When ordered Sn0.5Ge0.5 (R-3m, No. 166) is calculated with rSCAN, the density of states within about 0.2 eV of the Fermi energy is 0.137 states/eV per atom.
When NbVW2 (F-43m, No. 216) is calculated with r2SCAN, the density of states within about 0.2 eV of the Fermi energy is 0.798 states/eV per atom, the average Fermi velocity is 5.789 10⁵ m/s, the polarization-averaged intraband plasma energy is 7.471 eV and the bulk resistivity × MFP, directional mean is 6.329 10⁻¹⁶ Ω m².